Computed values

PBEsol on HSE06 geometries run on indium gallium zinc oxide (space group P2/m, no. 10), nitrogen in an interstitial position (N_i), Ga and Zn ordered in rows, charge +1, spin 1, about Cs symmetry, nucleus: O with 1 N at 1.24 Å, 1 Ga at 2.11 Å and 1 In at 2.31 Å, 1.24 Å from the atom with the most spin (remark: this charge is never the stable one) finished: isotropic hyperfine interaction with the oxygen-17 nucleus = -8.73 MHz, ¹⁷O anisotropic hfi parameter (A∥ − a)/2 = 23.6 MHz, ¹⁷O NQCC = -6.32 MHz, net spin within the atom's Voronoi cell = 0.533 electrons
r2SCAN on HSE06 geometries run on quartz (silicon(IV) oxide) (space group P3221, no. 154), nitrogen substituting for oxygen (N_O), charge +1, spin 1, about C1 symmetry, nucleus: O with 2 Si at 1.59 to 1.64 Å, 2.6 Å from the atom with the most spin (remark: HSE06, which gave the structure, may spread the hole too far; in a test radical the isotropic part was over 25% off the all-electron value) finished: isotropic hyperfine interaction with the oxygen-17 nucleus = -7.52 MHz, ¹⁷O anisotropic hfi parameter (A∥ − a)/2 = -6.50 MHz
PBEsol on HSE06 geometries run on hafnium zirconate (space group Pc, no. 7), nitrogen in an interstitial position (N_i), polar orthorhombic phase, Hf and Zr in alternate (001) planes, charge -2, spin 1/2, about C1 symmetry, nucleus: O with 1 N at 2.05 Å, 3 Zr at 2.12 to 2.75 Å and 1 Hf at 2.14 Å, part of the defect, 2.05 Å from the atom with the most spin (remark: this charge is never the stable one) finished: isotropic hyperfine interaction with the oxygen-17 nucleus = -70.5 MHz, ¹⁷O anisotropic hfi parameter (A∥ − a)/2 = -35.0 MHz, net spin within the atom's Voronoi cell = 0.222 electrons
PBEsol on HSE06 geometries run on monoclinic hafnium(IV) oxide, chromium substituting for hafnium (Cr_Hf), charge +1, spin 1/2, about C1 symmetry, nucleus: O with 1 Cr at 1.77 Å and 2 Hf at 2.15 to 2.19 Å, 1.77 Å from the atom with the most spin finished: isotropic hyperfine interaction with the oxygen-17 nucleus = 2.79 MHz, ¹⁷O anisotropic hfi parameter (A∥ − a)/2 = -12.2 MHz, ¹⁷O NQCC = -3.09 MHz, net spin within the atom's Voronoi cell = 0.039 electrons
DD-PBE0 on HSE06 geometries run on zinc monoxide, nitrogen–vacancy complex (N_O–V_O), charge 0, spin 1/2, about Cs symmetry, nucleus: O with 4 Zn at 1.95 to 1.99 Å, 1.95 Å from the atom with the most spin, mean of 2 alike (remark: this charge is never the stable one) finished: isotropic hyperfine interaction with the oxygen-17 nucleus = -24.3 MHz, ¹⁷O anisotropic hfi parameter (A∥ − a)/2 = -4.33 MHz, ¹⁷O NQCC = -0.75 MHz, net spin within the atom's Voronoi cell = 0.028 electrons
PBEsol on HSE06 geometries run on α-aluminum(III) oxide, carbon–vacancy complex (C_O–V_O), charge -1, spin 1/2, about C1 symmetry, nucleus: O with 4 Al at 1.88 to 1.99 Å, 1.95 Å from the atom with the most spin finished: isotropic hyperfine interaction with the oxygen-17 nucleus = -26.8 MHz, ¹⁷O anisotropic hfi parameter (A∥ − a)/2 = -3.46 MHz, ¹⁷O NQCC = 2.57 MHz, net spin within the atom's Voronoi cell = 0.025 electrons
r2SCAN on HSE06 geometries run on Si2N2O (space group Cmc21), O on N's site, charge 0, spin 1/2, about C1 symmetry, nucleus: O with 2 Si at 1.62 to 1.63 Å, 4.4 Å from the atom with the most spin (remark: this charge is never the stable one; in a test radical the isotropic part was over 25% off the all-electron value) finished: isotropic hyperfine interaction with the oxygen-17 nucleus = -5.62 MHz, ¹⁷O anisotropic hfi parameter (A∥ − a)/2 = -0.84 MHz
r2SCAN on HSE06 geometries run on monoclinic ZrO2 (space group P21/c), Cl on O's site, charge 0, spin 1/2, on the O site with 3 Zr at a mean 2.09 Å, about C1 symmetry, nucleus: O with 4 Zr at 2.15 to 2.28 Å, 3.77 Å from the atom with the most spin (remark: in a test radical the isotropic part was over 25% off the all-electron value) finished: isotropic hyperfine interaction with the oxygen-17 nucleus = -2.44 MHz, ¹⁷O anisotropic hfi parameter (A∥ − a)/2 = -2.42 MHz
r2SCAN on HSE06 geometries run on monoclinic gallium sesquioxide, phosphorus substituting for oxygen (P_O), charge +2, spin 1/2, on the O site with 3 Ga at a mean 1.91 Å, about C1 symmetry, nucleus: O with 4 Ga at 1.89 to 2.14 Å, 3.03 Å from the atom with the most spin (remark: this charge is never the stable one; in a test radical the isotropic part was over 25% off the all-electron value) finished: isotropic hyperfine interaction with the oxygen-17 nucleus = -20.5 MHz, ¹⁷O anisotropic hfi parameter (A∥ − a)/2 = -7.19 MHz
DD-PBE0 on HSE06 geometries run on zircon-type hafnium(IV) silicate, nitrogen–vacancy complex (N_O–V_O), charge +2, spin 1/2, about Cs symmetry, nucleus: O with 1 Si at 1.63 Å and 2 Hf at 2.12 to 2.30 Å, 2.71 Å from the atom with the most spin, mean of 2 alike finished: isotropic hyperfine interaction with the oxygen-17 nucleus = -12.8 MHz, ¹⁷O anisotropic hfi parameter (A∥ − a)/2 = -5.17 MHz, net spin within the atom's Voronoi cell = 0.029 electrons